Simulation summary

## a-InGaZnO$_4$ cooled at a rate of 270 × 10¹² K/s, O atom (bonded to 1 Ga and 3 Zn; 2.72 Å from the defect) at an O vacancy holding one H (charge +1; as H on metal; the missing O was bonded to 2 In and 2 Zn; nearest metals Zn at 1.8 Å, Zn at 1.8 Å, In at 2.6 Å, In at 2.7 Å and Ga at 2.8 Å)
r2SCAN meta-GGA results
remark: such values missed their lab check; a learned potential made the glass; the sign means little, as η is near 1
NQCC C_Q for ¹⁷O: -2.84 MHz
asymmetry η$_Q$ of the quadrupole coupling tensor: 0.93